First-principles data

* tetragonal In<sub>4</sub>CdP<sub>4</sub>Se (301) surface [I-4]: r2SCAN+rVV10 surface energy 0.89 J/m²
* tetragonal In<sub>2</sub>TeSe<sub>4</sub> [I4/m]: phonons at Γ and the response to a field (r2SCAN+rVV10) static permittivity, as AMSET was given it 18.4, polar phonon's effective energy 23 meV
* orthorhombic AuY<sub>3</sub>O [Pnma]: r2SCAN+rVV10 shear modulus 51 GPa, Young's modulus 130 GPa
* HfTa3C4 [Pm-3m]: r²SCAN formation energy -0.80 eV per atom